First-principles data

| Compound | Space group | System | Method | Remark | Result |
|---|---|---|---|---|---|
| diamond-cubic germanium | Fd-3m | substitutional C dopant next to a substitutional C dopant (C_Ge–C_Ge), net spin moment: 0 μB for charge 0, 1 μB for charge -1 | HISS | a lower electronic state was found; the pair isn't bound at some charges; such values missed their lab check | relaxation energy in charge state 0, from the equilibrium geometry of charge state -1 0.71 eV |
| SiH3SiH2SiH2* on Si-terminated IrSi(011) (b < a < c) at a preadsorbed Cl coverage of 8.9 nm⁻² | - | lateral cell area: 1.57 nm² | rev-vdW-DF2 | this method missed its lab check on clean surfaces; an adsorbate has partly split; an adsorbed state may be short-lived | weakening of adsorption relative to the clean surface (positive if weaker) 1.20 eV |
| clean GaP(110) | - | reaction H2S(g) → SH* + H* (dissociative adsorption; SH goes to the Ga atom and H to the P atom) at two bonded surface atoms (bare Ga and bare P), 1.25 nm² cell | r²SCAN+rVV10 | - | final length of the S-Ga bond formed in the reaction 2.23 Å; final length of the H-P bond formed in the reaction 1.42 Å |
| the reaction WO2Cl2* → WO2Cl* + Cl* on Si-terminated tetragonal WSi2(112) precovered with 5.6 I per nm² | - | 1.24 nm² cell | harmonic transition-state theory on optB88-vdW//rev-vdW-DF2 | the same calculation in rev-vdW-DF2 missed its lab check on clean surfaces' barriers; the surface itself rearranges; the layer rearranges into a lower form than its reference; an adsorbed state may be short-lived; the saddle has no imaginary mode on a rigid slab; counts from the reactant's rearranged layer; the top may be too high, as its layer is in a higher form than the reactant's; may include a further rebuilding of the surface; may be too fast, as any rise to the separated fragments isn't counted | log10 of the forward rate coefficient in s⁻¹ at 200 °C 7.1; log10 of the forward rate coefficient in s⁻¹ at 300 °C 8.1; log10 of the forward rate coefficient in s⁻¹ at 400 °C 8.7 |
| the reaction Ir(acac)3* → Ir(CH3C(O)CC(CH3)O)(acac)2* + H* on Ir(211) precovered with 5.5 CO per nm² | - | 1.82 nm² cell, acac: acetylacetonate | RPBE//rev-vdW-DF2 | - | difference in gas-referenced transition-state energy between the covered and clean surfaces (covered − clean) 1.76 eV |
| reaction 3 Al(N(CH3)2)3(g) + 2 NiCp(NO)(g) + 9/2 H2(g) → Ni2Al3(s) + 2 CpH(g) + 3 HN(CH3)2(g) + 6 CH3NCH2(g) + 2 NH3(g) + 2 H2O(g) | - | - | rev-vdW-DF2 | this method missed its lab check, putting depositions too far uphill | electronic reaction energy ΔE_r -0.11 eV; ΔG at 200 °C with each gas at 1 bar -4.73 eV; ΔG at 300 °C with each gas at 1 bar -5.74 eV; ΔG at 400 °C with each gas at 1 bar -6.73 eV |
| H-covered Ge(001)-2×1 | - | reaction Cl(g) + H* → HCl(g) (abstraction by a radical) at a surface Ge atom, 2.56 nm² cell | HSE06-D3(BJ)//r²SCAN+rVV10 | r2SCAN+rVV10 missed its lab check on barriers; no saddle was found; the barrier from the intact adsorbed state is unknown; the path is probably at a poor site | maximum uphill energy along the full pathway through desorption, from any state to any later one 0.28 eV |
| anatase titanium dioxide | I4_1/amd | missing Ti atom (V_Ti), net spin moment: 1 μB for charge -3, 0 μB for charge -4 | DFT-r2SCAN | one charge is never the lowest (negative U); this method missed its lab check | ε(-3/-4) − E_v 0.42 eV; E_c − ε(-3/-4) 2.10 eV |